## monoclinic Ni₃Fe₇ (C2/m), (100) surface, 18.8 Å film
EAM (force field) results
surface energy γ: 1.80 J/m²

## Hf4IrAs (P4/mcc), (101) surface, 8.4 Å film
DFT (PBEsol) results
surface energy γ: 1.96 J/m²

## AgCl (R3m), (11-20) surface, 6.3 Å film
HSE12 results
remark: doubtful: it includes the strain energy of another functional's geometry
surface energy γ: 0.15 J/m²

## tetragonal U₂SbN₂ (I4/mmm), (100) surface, 7.6 Å film
r2SCAN meta-GGA results
remark: doubtful: it includes the strain energy of another functional's geometry
surface energy γ: 1.62 J/m²

## BaCF (C2/m), (010) surface, 6.5 Å film
r2SCAN meta-GGA results
surface energy γ: 0.58 J/m²

## hexagonal Ga₃NiRh₂Zr₃ (P6̄2m), (101̄0) surface, 18.5 Å film
PET-OMat-S (machine-learned potential) results
surface energy γ: 1.73 J/m²

## Ta3Cu2Al3 (P3m1), (11-20) surface, 10.9 Å film
PET-OMAD-S (machine-learned potential) results
surface energy γ: 1.73 J/m²

## Ba3SiCl2 (Immm), (100) surface, 4.7 Å film
r²SCAN+SOC results
remark: doubtful: it includes the strain energy of another functional's geometry
surface energy γ: 0.47 J/m²

## BeCd3S4 (I-42m), (100) surface, 5.6 Å film
DFT (PBEsol) results
surface energy γ: 1.11 J/m²

## trigonal ZrLaSbO₆ (P312), (112̄0) surface, 8.1 Å film
r²SCAN+D3(BJ)-ATM results
surface energy γ: 1.45 J/m²

## orthorhombic CuAu₂ (Pnma), (001) surface, 8.3 Å film
SevenNet-l3i5 (machine-learned potential) results
surface energy γ: 1.15 J/m²

## Ti4Nb4Zn (I4/mmm), (100) surface, 4.7 Å film
PET-MAD-S 1.6 (machine-learned potential) results
surface energy γ: 2.30 J/m²

## tetragonal Sn₂AlNb₅ (I4/mcm), (101) surface, 11.6 Å film
r2SCAN meta-GGA results
surface energy γ: 1.94 J/m²

## tetragonal PdYBC (P4/nmm), (100) surface, 5.6 Å film
HSE06 hybrid DFT results
remark: doubtful: it includes the strain energy of another functional's geometry
surface energy γ: 1.96 J/m²

## orthorhombic TiWNb₂O₈ (Cmmm), (100) surface, 10.2 Å film
SCAN+rVV10 results
remark: doubtful: it includes the strain energy of another functional's geometry
surface energy γ: 1.23 J/m²

## rhombohedral AuRh₂Y₄ (R3̄m), (101̄1) surface, 4.1 Å film
optB88-vdW results
remark: doubtful: it includes the strain energy of another functional's geometry
surface energy γ: 1.33 J/m²

## rhombohedral Ir₃Ru (R3̄m), (112̄0) surface, 8.1 Å film
r2SCAN meta-GGA results
surface energy γ: 3.12 J/m²

## orthorhombic AuNa₂RbO₂ (Pnnm), (001) surface, 10.1 Å film
r2SCAN meta-GGA results
surface energy γ: 0.65 J/m²

## Ta2PtPd4 (C2/m), (100) surface, 8.9 Å film
HSE06 hybrid DFT results
remark: doubtful: it includes the strain energy of another functional's geometry
surface energy γ: 2.21 J/m²

## monoclinic Al₂GaIn₂As₅ (C2), (100) surface, 4.6 Å film
DFT (PBEsol) results
surface energy γ: 0.96 J/m²

## Sc6RuGe2 (P-62m), (10-10) surface, 12.5 Å film
HSE06 hybrid DFT results
remark: doubtful: it includes the strain energy of another functional's geometry
surface energy γ: 1.26 J/m²

## tetragonal Pb₅SSe₃Te (I4mm), (100) surface, 4.3 Å film
r2SCAN meta-GGA results
surface energy γ: 0.20 J/m²

## monoclinic BiMoTi₄ (C2/m), (010) surface, 3.4 Å film
DFT-LDA results
remark: doubtful: it includes the strain energy of another functional's geometry
surface energy γ: 2.09 J/m²

## rhombohedral Mo₃N₂ (R3̄c), (101̄1) surface, 4.2 Å film
BEEF-vdW results
remark: doubtful: it includes the strain energy of another functional's geometry
surface energy γ: 1.95 J/m²